[rev-vdW-DF2] α-cristobalite SiO2(101) surface with 4.9 single silanol groups per nm², band of the Si-O stretch of OH bonded to Hf and Si (one mode per cell) at the reacting site before the step O-HfCl2(OH)* + H2O → O-HfCl(OH)2* + HCl (earlier: HfCl4 binds at O-H and loses Cl as HCl, then H2O replaces the grafted group's Cl with OH, releasing HCl), simulation cell of 1.6 nm² (remark: not checked against measurements): absolute IR intensity A per cell (E-field perpendicular to the surface) = 30 km/mol